Simulation summary

barium magnesium oxide BaMgO2 (P3_121, trigonal), gap: HSE06 | the Bethe-Salpeter equation (on r²SCAN's bands, from HSE06's gap) | excitation energy of the lowest bright exciton (using the HSE06 band gap): 4.26 eV